Simulation summary

The neutral N<sub>i</sub> defect in zinc silicon nitride (ZnSiN<sub>2</sub>) (space group #160) (simulation box of 28 atoms) was studied in GGA-PBEsol (remark: doubtful: the moment doesn't fit the electron count, so bands are partly filled on this k-mesh), where its total spin moment per cell equals 0.509 μ_B and its maximum site-projected spin moment equals 0.052 μ_B.
the (001) columbite-type tin(IV) oxide surface (slab thickness = 13.1 Å) was studied in LAK (remark: doubtful: it includes the strain energy of another functional's geometry), where its surface energy σ equals 1.80 J m-2.
Within GGA-PBEsol, a neutral Mo-on-W antisite in WMoO6 (space group P4cc) (32-atom cell, from the pure elements) is found to have a formation energy E<sub>f</sub> of 0.94 eV.
Within PBE+D3(BJ), a neutral Cl vacancy in ZrPCl (space group P3m1) (under +2.4% of biaxial strain in the (0001) plane, 27-atom cell) is found to have a calculated maximum gap around the Fermi energy of 1.224 eV and a calculated gap between the highest occupied and lowest unoccupied levels of 0.000 eV.
Within HSE, a sheet of Bi2Sb2SeS2Te3 is found to have a VBM depth below vacuum of 5.67 eV.
Within r2SCAN+SOC, a neutral Zr vacancy (site 1 of 2) in Hf2Zr3N5 (space group C2/m) (30-atom cell) is found to have an electronic DOS in a window of about ±0.4 eV centered on the Fermi energy of 0.244 states/eV per atom.
Within PBE0@PBE, a 2D sheet of WMoSe<sub>2</sub>Te<sub>2</sub> (space group #6) (3-layer stack) is found to have a calculated lowest direct bandgap of 2.153 eV.
Within HSE06@PBE, NaSbO2 (space group C2/c) is found to have a calculated lowest direct bandgap of 2.335 eV.
PtTe (space group #166) (+1% biaxial strain in the (0001) plane) was studied in SCAN, where its electronic DOS in a window of about ±0.4 eV centered on the Fermi energy equals 0.447 states/eV per atom.
Within HSE, the (010) Hg<sub>2</sub>ZnSTe<sub>2</sub> surface (space group #44) (slab thickness = 8.8 Å) is found to have an electron affinity (EA) of 4.01 eV.
Within GGA-PBE, MgZn<sub>3</sub>S<sub>4</sub> (space group #215) is found to have an E<sub>form</sub> of -0.95 eV per atom.
A 2D sheet of 4H-stannic sulfide (space group #186) (4-layer stack) was studied in HSE06@PBE, where its calculated lowest direct bandgap equals 2.317 eV. In the lab, bulk SnS2 (CdI2 type, P-3m1) shows a smallest direct gap of 2.88 eV (single crystal, forbidden direct transitions, optical absorption).
PbGeCTe (space group #160) was studied in rev-vdW-DF2, where its a-axis length equals 3.308 Å, its lattice constant c equals 27.44 Å, its calculated density equals 8.037 g/cm³, its mean distance to the closest neighbouring atom equals 2.299 Å and its mean spacing of neighbouring layers equals 9.147 Å.
TiTa<sub>3</sub>O<sub>8</sub> (space group #10) was studied in GGA-PBEsol, where its electronic DOS in a window of about ±0.4 eV centered on the Fermi energy equals 0.446 states/eV per atom, its near-E<sub>F</sub> spin polarization equals 13.50 % and its maximum site-projected spin moment equals 0.375 μ_B.
Within PBE+rVV10L, Cd<sub>2</sub>SSe (space group #166) is found to have an electronic DOS in a window of about ±0.4 eV centered on the Fermi energy of 0.119 states/eV per atom.
HfZr<sub>2</sub>TiN<sub>4</sub> (space group #123) was studied in GGA-PBE, where its V/N equals 11.5 Å³ per atom.
The (010) surface of AgCu2Sn (space group P21/m) (4.5 Å film) was studied in GGA-PBE, where its electronic DOS in a window of about ±0.2 eV centered on the Fermi energy equals 0.566 states/eV per atom.
Within r2SCAN0, MgCdZn<sub>2</sub>O<sub>4</sub> (space group #38) (remark: doubtful: it includes the strain energy of another functional's geometry) is found to have a formation energy referenced to the Cmmm phases of MgZnO<sub>2</sub> and CdZnO<sub>2</sub> of 20.27 meV atom⁻¹.
Within PET-OMat-S (machine-learned potential), Hf<sub>4</sub>CN<sub>2</sub> (space group #119) is found to have a V/N of 13.6 Å³ per atom.
Within PET-OMat-S (machine-learned potential), Pd substituting for Ir in Nb3Ir (space group Pm-3n) (1 in 8) is found to have a substitutional energy of 1.17 eV.
Y<sub>2</sub>GaInN<sub>4</sub> (space group #166) was studied in r²SCAN, where its a-axis length equals 3.355 Å, its lattice constant c equals 31.47 Å, its calculated density equals 6.796 g/cm³, its mean distance to the closest neighbouring atom equals 2.322 Å and its shortest interatomic distance equals 2.255 Å.
Within GGA-PBEsol, the P<sub>S</sub> defect (next to 3 Cr and 1 Cu) in CuCr<sub>4</sub>FeS<sub>8</sub> (space group #216) (6.25% P-doped) (remark: not the ground state) is found to have an a-axis length of 9.707 Å, a ⟨d⟩ from the doped site to its 4 NNs of 2.290 Å and a relative change in mean atomic volume of -0.278 %.
Within PBE0@PBE, the (11-20) surface of Ga3AlAs4 (space group P3m1) (8.1 Å film) is found to have a calculated lowest direct bandgap of 2.789 eV. When Ga0.75Al0.25As (alloy, F-43m) is measured, the band gap is 1.81 eV (film, 300 K, direct, reflectivity).
Within GGA-PBE, the neutral Mn<sub>Ni</sub> defect in L21 Ni<sub>2</sub>MnIn (simulation box of 32 atoms) is found to have a mean radial shift ⟨Δr⟩ of the defect's first neighbours (negative if inward) of 0.055 Å and a maximum host-atom displacement Δr<sub>max</sub> of 0.059 Å.
Zr<sub>2</sub>CN (space group #166) was studied in GGA-PBE, where its a-axis length equals 3.284 Å, its lattice constant c equals 16.11 Å, its calculated density equals 6.902 g/cm³, its mean distance to the closest neighbouring atom equals 2.319 Å and its shortest interatomic distance equals 2.315 Å.
The (100) surface of GaAl4P5 (space group I-4) (13.1 Å film) was studied in r²SCAN (remark: doubtful: it includes the strain energy of another functional's geometry), where its surface energy σ equals 1.68 J m-2.
AgHgLi<sub>6</sub> (space group #123) was studied in PW91, where its electronic DOS in a window of about ±0.4 eV centered on the Fermi energy equals 0.404 states/eV per atom.
Within PBEsol+D3(BJ), a sheet of MgZnCl4 is found to have an electron affinity (EA) of 2.96 eV.
In<sub>2</sub>AlGaAs<sub>3</sub>Sb (space group #6) was studied in HSE (remark: doubtful: the step to a band edge, which was taken from another method's bands, may not hold here), where its calculated gap between the highest occupied and lowest unoccupied levels equals 0.157 eV.
AsP<sub>3</sub> (space group #8) was studied in PET-OMAD-S (machine-learned potential) (remark: doubtful: it includes the strain energy of another functional's geometry), where its mixing energy relative to P and As in the Cmce structure equals 25.75 meV atom⁻¹.
Ba<sub>2</sub>SrCaTi<sub>4</sub>O<sub>12</sub> (space group #44) was studied in rigid-ion Morse (force field) (remark: doubtful), where its bulk elastic modulus equals 167 GPa.
L10 AgPd was studied in r²SCAN (remark: doubtful: it includes the strain energy of another functional's geometry), where its mixing energy relative to Ag and Pd in the Fm-3m structure equals -61.98 meV atom⁻¹.